gaseous Ge(triaz)2, triaz: 1,3-diisopropyltriazenido by PBE0-D3(BJ) → shortest Ge-N bond length (center to ligand) 1.970 angstrom, longest Ge–N coordination distance at the Ge center 2.272 angstrom, IAO partial charge of the central Ge atom 0.46 e, central-atom Ge charge from Bader charge analysis 1.19 e
gaseous Ge(NiPr2)4 by PBE0-D3(BJ) → shortest Ge-N bond length (center to ligand) 1.848 angstrom, longest Ge–N coordination distance at the Ge center 1.858 angstrom, IAO partial charge of the central Ge atom 1.26 e, central-atom Ge charge from Bader charge analysis 2.19 e
gaseous Ge(NMe2)3⁻, singlet, anion of: tris(dimethylamido)germanium by ωB97X-D3(BJ) → min. Ge-N distance (centre to ligand) 1.942 angstrom, largest Ge–N separation between centre and ligand 1.954 angstrom, smallest angle subtended at germanium by two bonded nitrogen atoms 93 degrees, maximum bond angle θ(N-Ge-N) 105 degrees